Simulation summary

Within r2SCAN+rVV10, wurtzite AlN alloyed with Zn and Ta at 4.17% and 2.08% of the cation sites, respectively (stress-free, one quasi-random Al45Zn2TaN48 cell, single domain) (remark: not checked against measurements) is found to have a piezoelectric tensor component e33 of 1.56 C/m2, a piezoelectric tensor component e31 of -0.59 C/m2, a piezoelectric tensor component e15 of -0.31 C/m2 and an effective piezoelectric stress coefficient e31,f of a clamped film of -1.07 C/m2.